{"compound": "amorphous CaO deposited on 1L WSe2", "method": "r²SCAN", "remark": "a learned potential made the glass; this method failed its lab check", "density of the dielectric [g/cm3]": 2.974, "electronic dielectric constant of the gate insulator": 3.377}
{"compound": "amorphous Ti0.7Mg0.3O1.7 on In2AsP", "method": "r²SCAN", "remark": "a learned potential made the glass; this method failed its lab check", "density of the dielectric [g/cm3]": 3.322, "electronic dielectric constant of the gate insulator": 4.204}
{"compound": "amorphous Sc0.8B0.2O1.5 deposited on InGaAs2", "method": "r²SCAN", "remark": "a learned potential made the glass; this method failed its lab check", "density of the dielectric [g/cm3]": 3.402, "electronic dielectric constant of the gate insulator": 3.839}
{"compound": "amorphous Nb0.7Si0.3O2.35 deposited on Ge7Sn", "method": "r²SCAN", "remark": "a learned potential made the glass; this method failed its lab check", "density of the dielectric [g/cm3]": 3.338, "electronic dielectric constant of the gate insulator": 3.371}
{"compound": "amorphous Sc0.9Lu0.1O1.5 deposited on GaN", "method": "r²SCAN", "remark": "a learned potential made the glass", "density of the dielectric [g/cm3]": 4.330, "electronic dielectric constant of the gate insulator": 4.154}
{"compound": "amorphous Al0.8Zr0.2O1.6 deposited on Si", "method": "r²SCAN", "remark": "a learned potential made the glass; this method failed its lab check", "density of the dielectric [g/cm3]": 3.479, "electronic dielectric constant of the gate insulator": 3.009}
{"compound": "amorphous Ti0.9Er0.1O1.95 deposited on Si", "method": "r²SCAN", "remark": "a learned potential made the glass; this method failed its lab check", "density of the dielectric [g/cm3]": 3.850, "electronic dielectric constant of the gate insulator": 4.435}
{"compound": "amorphous TiO2 deposited on 1L MoSe2", "method": "r²SCAN", "remark": "a learned potential made the glass; this method failed its lab check", "density of the dielectric [g/cm3]": 3.211, "electronic dielectric constant of the gate insulator": 4.547}
{"compound": "amorphous Al2O3 deposited on 1L MoTe2", "method": "r²SCAN", "remark": "a learned potential made the glass; this method failed its lab check", "density of the dielectric [g/cm3]": 3.015, "electronic dielectric constant of the gate insulator": 2.713}
{"compound": "amorphous Al0.9Si0.1O0.34N0.8 on 4H-SiC", "method": "r²SCAN", "remark": "a learned potential made the glass", "density of the dielectric [g/cm3]": 3.029, "electronic dielectric constant of the gate insulator": 3.845}
{"compound": "amorphous Sc0.9Mg0.1O1.45 deposited on 1L MoTe2", "method": "r²SCAN", "remark": "a learned potential made the glass; this method failed its lab check", "density of the dielectric [g/cm3]": 3.654, "electronic dielectric constant of the gate insulator": 4.114}
{"compound": "amorphous Ba0.7Sc0.3O1.15 deposited on GaN", "method": "r²SCAN", "remark": "a learned potential made the glass", "density of the dielectric [g/cm3]": 4.740, "electronic dielectric constant of the gate insulator": 3.518}
{"compound": "amorphous Al0.7Ta0.3O1.8 deposited on Si", "method": "r²SCAN", "remark": "a learned potential made the glass; this method failed its lab check", "density of the dielectric [g/cm3]": 4.653, "electronic dielectric constant of the gate insulator": 3.093}
{"compound": "amorphous Be2Nb2O7 deposited on Si", "method": "r²SCAN", "remark": "a learned potential made the glass; this method failed its lab check", "density of the dielectric [g/cm3]": 3.436, "electronic dielectric constant of the gate insulator": 3.436}
{"compound": "amorphous Sc0.9Zr0.1O1.55 deposited on Si", "method": "r²SCAN", "remark": "a learned potential made the glass; this method failed its lab check", "density of the dielectric [g/cm3]": 3.889, "electronic dielectric constant of the gate insulator": 4.226}
{"compound": "amorphous Nb0.9Si0.1O2.45 deposited on 1L MoSe2", "method": "r²SCAN", "remark": "a learned potential made the glass; this method failed its lab check", "density of the dielectric [g/cm3]": 3.742, "electronic dielectric constant of the gate insulator": 3.997}